Q: What does B2GP-PLYP-D3(BJ)//ωB97X-D3(BJ) give for the gas-phase dissociation GaPhCl2 → GaPhCl + Cl (remark: not checked against measurements)?
A: The bond dissociation energy at 0 K is 4.40 eV.

Q: What does ωB97M-V//ωB97X-D3(BJ) give for cleavage of the Si(NH$_{2}$)$_{2}$–Cl bond in gas-phase SiCl(NH$_{2}$)$_{2}$ (remark: not checked against measurements)?
A: The bond dissociation energy at 0 K is 2.63 eV.